Compound, Space group, System, Functional, Average DOS within approximately ±0.2 eV of the Fermi level [states/eV per atom]
ordered Hf0.5Ti1.5Cu, P4mm, -, r2SCAN, 0.491
La3PSe2(001) surface, Immm, 19.2 Å slab, LDA, 0.481